r2SCAN+rVV10 gives ZrPtSnSe6 (space group P3m1, no. 156) (remark: doubtful: the gap is so narrow that the bands may be inverted) an electron effective mass of 0.43 m0.